DFT results

Cl substituting for Al at the coincidence interface of RuAl(110) with N-terminated TiN(111), area per solute 1.64 nm², supercell with 13:21 surface cells, rotation angle 11.3°, in-plane strains in TiN of 1.7% and -1.2% | r²SCAN (remark: not checked against measurements; an idealized interface, with no sites tried inside the TiN; the host has moments that may be an artifact; may not be fully relaxed) | E_seg^FS, substitutional solute from bulk RuAl to the RuAl fracture surface (negative = bound) -3.74 eV